clean Cu(111) compared with amorphous SiO2 with an OH density of 4.1 nm⁻², initial uptake of tetraisopropoxohafnium after the inhibitor (dimethylamino)trimethylsilane (100 Pa; a layer with a one-molecule gap in each cell wherever it stays), precursor gas at 10 Pa by transition-state theory on r2SCAN+rVV10 (no better than guessing on published processes) (remark: this method missed its lab check on sticking probabilities; first steps on ideal surfaces, not a film's selectivity; one patch of a glass that a learned potential made; the slab has a lower form; this approach missed its lab check on selectivity; uptake on Cu(111) may be too high; uptake on SiO2 is rough) => log10 of the uptake rate ratio of Cu(111) to SiO2 at 150 °C 0.5, log10 of the uptake rate ratio of Cu(111) to SiO2 at 250 °C 2.0